Calculated properties

- Ca2In2S5 (space group P-3m1), -0.8% biaxial strain in the (0001) plane: r²SCAN+D3(BJ)-ATM energy relative to the unstrained cell 1.015 meV/atom, mean in-plane stress, positive in tension -0.821 GPa
- Zr3TiTa4Si4 (space group I4mm): optB88-vdW density of states within about 0.4 eV of the Fermi level 0.477 states/eV per atom